Computed values

compound, space group, case, method, remark, result
gas-phase protolysis Rh(acac)(cod) + HI → Rh(cod)I + Hacac, -, "Hacac: acetylacetone (enol), acac: acetylacetonate, cod: 1,5-cyclooctadiene", r2SCAN-D4//ωB97X-D3(BJ), the same calculation in ωB97M-V missed its lab check on activation energies; the saddle lies below the separated products, "Δ‡H at 298 K (singlet PES, referenced to separated reactants) 3.0 kJ mol⁻¹"
"In-Ga-Zn oxide (amorphous, 1:3:2 metal atomic ratio)", -, "Ga atom (bonded to 5 O at 1.89 to 2.06 Å), no defects, quench #1", HSE06 on r2SCAN geometries, such values missed their lab check; a learned potential made the glass, nuclear quadrupole coupling constant C_Q of ⁷¹Ga 15.6 MHz
amorphous InGaZnO4 with a low mass density of 5.24 g cm⁻³, -, "Ga atom (bonded to 4 O; 2.70 Å from the defect) at interstitial H (charge +1; as a hydroxyl; nearest metals Ga at 2.4 Å, Zn at 2.5 Å, Ga at 2.7 Å, Ga at 3.4 Å and Zn at 3.5 Å)", HSE06 on r2SCAN geometries, such values missed their lab check; a learned potential made the glass, nuclear quadrupole coupling constant C_Q of ⁷¹Ga -28.2 MHz
dangling bond on a Si atom with two Si-Ge bonds and one Si-O bond near the interface of a HfO2/SiO2 gate stack on Si0.75Ge0.25(001) pseudomorphically strained to Si, -, "0.4 Å into the Si0.75Ge0.25 from interface 4, the lower (001) face of Si0.75Ge0.25 against SiO2, total charge 0, reaction: Si-H + NH3 → Si-NH2 + H2", r2SCAN + transition-state theory with a kT/h prefactor, one path at one site in one model; the products have a lower arrangement; not checked against measurements, log10(k_rev/s⁻¹) with zero-point energy correction at 125 °C -4.8; log10(k_rev/s⁻¹) with zero-point energy correction at 400 °C 2.7
"In-Ga-Zn oxide (amorphous, 3:1:2 metal atomic ratio)", -, "O atom (bonded to 2 In and 1 Ga; 3.29 Å from the defect) at an O vacancy (charge +2; the missing O was bonded to 1 In, 1 Ga and 2 Zn; nearest metals Zn at 2.6 Å, Zn at 2.9 Å, Ga at 3.1 Å, In at 3.1 Å and In at 3.4 Å)", HSE06 on r2SCAN geometries, such values missed their lab check; a learned potential made the glass; includes a lasting rearrangement of the glass, ¹⁷O quadrupolar coupling constant C_Q 5.13 MHz
wurtzite AlN with Sc on 16.7% of the cation sites, -, "(0001) film at -2% biaxial strain, one quasi-random Al40Sc8N48 cell, single domain", r2SCAN+rVV10, -, clamped-ion piezoelectric coefficient e33 -0.61 C/m²; internal-relaxation part of the piezoelectric stress coefficient e33 2.07 C/m²; C33 at fixed internal atomic coordinates 450 GPa
"In-Ga-Zn oxide (amorphous, 1:2:1 metal atomic ratio)", -, "Ga atom (bonded to 4 O; 2.49 Å from the defect) at interstitial H (charge -1; as H on metal; nearest metals Zn at 1.7 Å, Ga at 1.9 Å, Ga at 2.5 Å, Ga at 2.8 Å and Zn at 3.1 Å)", LAK on r2SCAN geometries, such values missed their lab check; a learned potential made the glass; usually not the lowest form at this charge; includes a lasting rearrangement of the glass, nuclear quadrupole coupling constant C_Q of ⁷¹Ga 26.7 MHz
clean (110)-oriented RuAl surface, -, "intact adsorbed pyrrole, coverage = 1.00/nm2", r2SCAN on r2SCAN+rVV10 geometries, -, adsorbate-modified work function 3.77 eV
Ru monomer on a monolayer of Ir strained pseudomorphically to Cu(111), -, -, GGA-PBEsol, not checked against measurements; functionals disagree on its spin; the added element's arrangement is assumed, hopping barrier along the easiest diffusion direction 0.487 eV
SiCl3CH3/NiSi2(111) (Si-terminated), -, -, detailed balance with unit sticking on optB88-vdW//rev-vdW-DF2, the same calculation in rev-vdW-DF2 missed its lab check on binding energies, base-10 logarithm of the desorption rate constant in s⁻¹ at 200 °C 11.1; base-10 logarithm of the desorption rate constant in s⁻¹ at 300 °C 11.9; base-10 logarithm of the desorption rate constant in s⁻¹ at 400 °C 12.4
dissociation of adsorbed Al(CH3)I2 into Al(CH3)I* and I* on Al-terminated Al3Ti(110), -, -, rev-vdW-DF2, this method puts whole depositions too far uphill, ΔE_r (each adsorbed species calculated separately) 0.03 eV
interstitial B in the subsurface of Si-terminated tetragonal MoSi2(112), -, "energetically most favourable site up to 2.15 Å into the slab, at 1.2 B atoms per square nanometre", rev-vdW-DF2, this method missed its lab check on pure metals, "E_abs = E(host + B) − E(host) − [E(BH3, gas) − 3/2 E(H2, gas)] -0.58 eV; E − E(B on surface) -0.71 eV"
wurtzite zinc(II) oxide, P6_3mc, substitutional sodium on the zinc site (NaZn), DD-RSH-CAM, -, "closest sodium–oxygen distance, charge state +1 2.10 Å; distance of the Na atom from the lattice site, charge +1 0.49 Å; closest sodium–oxygen distance, charge state 0 2.13 Å; distance of the Na atom from the lattice site, charge 0 0.03 Å; closest sodium–oxygen distance, charge state -1 2.16 Å; distance of the Na atom from the lattice site, charge -1 0.01 Å"
epitaxial V strained to the in-plane lattice of Ti(0001), -, overlayer coverage Θ = 1 monolayer, r2SCAN+rVV10, the slab's magnetism may be an artefact, "electronic work function (EWF) 3.59 eV; shortest interfacial bond length to substrate Ti 2.61 Å; surface-layer spin moment per atom, magnitude, from Hirshfeld analysis 2.48 Bohr magnetons; top-layer d-band centroid relative to the Fermi energy 0.86 eV"
gaseous GeH2(NMe3)⁻, -, "doublet, in loosely held pieces, anion of: dihydrido(trimethylamine)germanium", ωB97X-D3(BJ), -, zero-point energy 3.599 eV
gas-phase ion-pair formation e⁻ + Ga(O)Me → GaMe⁺ + O⁻ + e⁻, -, -, PBE0-D3(BJ)//ωB97X-D3(BJ), not checked against measurements, thermochemical threshold at 0 K 10.61 eV
gas-phase dissociative ionization e⁻ + SnH2(NMe2) → SnH2⁺ (as loosely held pieces) + NMe2 + 2 e⁻, -, -, CCSD(T)//ωB97X-D3(BJ), not checked against measurements, thermochemical threshold at 0 K 9.36 eV
aqueous-phase reaction of Si(OCH2CH3)3-OCH2CH3 with water that breaks the Si–O bond, -, "+3 explicit H2O, pure H2O, associative", ωB97M-V/SMD//B3LYP-D4, this method missed its lab check, "reactant complex (RC) electronic energy relative to infinitely separated reactants -42.3 kJ mol⁻¹; ΔE_el(separated reactants → TS1, Si–O formation + 3 H transfers) 42.7 kJ mol⁻¹; electronic energy change from the separated reactants to the first intermediate (adduct) -7.7 kJ mol⁻¹; second-step (2 H transfers) transition-state electronic energy relative to the reactants at infinite separation 38.1 kJ mol⁻¹; electronic energy of the adduct intermediate IM2 with respect to the separated reactants 32.3 kJ mol⁻¹; electronic energy of the third transition state relative to the separated reactants (Si-O breaks and 2 H transfers) 39.0 kJ/mol"
beta-silicon nitride, -, "silicon-on-nitrogen antisite defect (SiN), charge +2, spin 1/2, on the N site with 3 Si at a mean 1.73 Å, about C1 symmetry, nucleus: Si with 3 N at 1.70 to 1.72 Å and 1 Si at 2.22 Å, 2.22 Å from the atom with the most spin", r2SCAN on HSE06 geometries, -, Voronoi spin population of the atom 0.030 electrons
m-hafnium dioxide, -, "complex formed by substitutional nitrogen on the oxygen site and an oxygen vacancy (NO–VO), most stable geometry for each charge state", r²SCAN, not checked against measurements, "algebraically smallest eigenvalue of P_ij, the elastic dipole tensor, in the +1 charge state with E_F at the valence-band edge (positive if the crystal expands) -3.0 eV; intermediate principal value of the force dipole tensor (elastic dipole, positive for dilation of the crystal) in the +1 charge state, E_F at the valence band top 2.1 eV; most positive principal value of the elastic dipole tensor for charge state +1, Fermi level pinned at the VBM (positive for an expansive defect) 3.6 eV"
the aqueous equilibrium [ScF(H2O)5]²⁺ ⇌ [ScF(OH)(H2O)4]⁺ + H⁺, -, -, ωB97M-V/SMD//B3LYP-D4 with no outer waters and a literature proton hydration energy, this method missed its lab check; the method's mean absolute error on like measurements is 4.1 log units, −log₁₀ K_a (T = 25 °C) 1.2; standard molar Gibbs energy of reaction at 25 °C 6.8 kJ mol⁻¹
amorphous In-Ga-Zn oxide (In:Ga:Zn = 1:1:2), -, "Zn atom (neighbours O at 1.94, 1.98 and 2.12 Å; H at 1.66 Å; nearest metal Zn at 2.89 Å; 1.66 Å from the defect) at an O vacancy holding one H (charge +1; as H on metal; the missing O was bonded to 1 Ga and 2 Zn; nearest metals Zn at 1.7 Å, Zn at 1.8 Å, Ga at 2.6 Å, Zn at 3.1 Å and Ga at 3.2 Å)", r²SCAN, such values missed their lab check; a learned potential made the glass, zinc-67 quadrupolar coupling C_Q 19.5 MHz; EFG asymmetry parameter η 0.66
methylated a-SiO2 (SiOCH model) with 2.8 Si-CH3 and 1.4 OH per nm², -, "reaction O-H* + SiH3Me → O-SiH2Me* + H2 (SiH3Me = methylsilane), in-plane cell area 1.45 nm²", ωB97M-V//r2SCAN+rVV10, r2SCAN+rVV10 missed its lab check on barriers; one patch of a glass that a learned potential made; the slab may have a lower form, "E_TS − E_IS, with the adsorbed state as initial state (IS) 1.74 eV; E_TS relative to the separated reactants 1.30 eV"
cyclo[CCH(O)CHCHCHCH](ads) + O(ads) → cyclo[CCCH(O)CHCHCH](ads) + OH(ads) on Rh(211), -, -, r2SCAN+rVV10//rev-vdW-DF2, not checked against measurements; the slab's lower magnetic state isn't used, ΔE_r (each adsorbed species calculated separately) -0.29 eV